| Formula | Symmetry | System | Theory | Remark | Result |
|---|---|---|---|---|---|
| GaAs with 40% AlAs, doped with 10^17.6 cm⁻³ Be, grown at 900 °C with anion share 0.5 | - | - | VASP (PBEsol with hybrid band edges) | - | decimal logarithm of the hole number density per cubic centimetre 17.52; μ − μ_sat -0.953 eV |
| MgFe2Ge2 | I4/mmm | - | r2SCAN meta-GGA | - | maximum local moment m_max 2.44 μ_B; spontaneous magnetization 0.68 T; unsigned degree of spin polarisation at EF 6 %; energetic preference for ferromagnetism over the lowest-lying alternative ordering 34 meV per magnetic atom |
| tetragonal Ba2LiLuSi2 | P-4m2 | - | r2SCAN+rVV10 | - | formation energy per atom -0.54 eV atom⁻¹ |
| trigonal CrGa2O6 | P-31m | - | r2SCAN+rVV10 | - | formation energy per atom -1.73 eV atom⁻¹ |
| Li2GeF6 | P42/mnm | - | HSE06 hybrid DFT | - | calculated band-gap energy 8.81 eV |
| −2.4%-strained GaN heterostructure with five AlN and then three GaN monolayers, a top layer of MoN and indium in plane 4 of the channel | - | - | Our DFT code (PBE) | planes in order from the GaN | carrier density per unit area 15.0 10¹²/cm²; mean barrier height ⟨ΦB⟩ 1.54 eV; minimum nitride-plane buckling 0.61 Å; 2D electron gas depth 8.24 Å |
| 4H polytype of SiC containing 10^16.7 Al atoms/cm³ and 10^20 Sn atoms/cm³ as dopants after growth at 2175 °C in a 10^−1 bar hydrogen ambient with anion share 0.5 | - | - | VASP (PBEsol) | hydrogen from H2 or its compound with the anion, whichever gives it the lower chemical potential | decimal logarithm of the hole number density per cubic centimetre 16.48; acceptor level above the valence band maximum 0.160 eV; μ − μ_sat 1.37 eV |
| monoclinic Ba2O10Pb2Ti3 | C2 | - | HSE06 hybrid DFT | - | calculated band-gap energy 3.37 eV |
| orthorhombic Ge3Hf2Se | Cmcm | - | r2SCAN+rVV10 | - | net magnetization 0.00 μ_B/atom |
| Dy6Cu16Al7 | Fm-3m | interstitial H | r2SCAN meta-GGA | 4f moments left out | binding energy of an extra hydrogen atom to the host lattice 1.26 eV; relaxation volume Ω_rel of an interstitial hydrogen atom -2.6 Å³; change in total cell magnetisation on addition of one hydrogen atom 0.00 μ_B |
| hexagonal Ni4RbSn5 | P-6m2 | - | DFT (PBE) | - | net magnetization 0.00 μ_B/atom |
| trigonal AlNaSi3 | P3m1 | (0001) surface | r2SCAN+rVV10 | - | surface energy per unit area 0.57 J/m² |
| tetragonal AcGaIrSn2 | P4/nmm | - | r2SCAN meta-GGA | - | density ρ 9.97 g/cc; formation energy ΔEcp relative to the most competing phases 48 meV atom⁻¹; crystal binding energy relative to isolated atoms 4.63 eV atom⁻¹; density of states at the Fermi level 0.37 per eV per atom |
| trigonal In3Pd2 | P-3m1 | - | r2SCAN meta-GGA | - | V/N 20.0 Å³/atom |
| rhombohedral CoGaLa2O6 | R-3 | - | r2SCAN+U | - | V/N 11.4 Å³/atom |
| HfO2: polar orthorhombic HfO2 with 1 N, 1 Ti and 1 H added, and 1 Hf and 2 O removed, in charge state +2, structure a2933d | - | - | Our DFT code (PBEsol) | - | E − E_start -0.53 eV |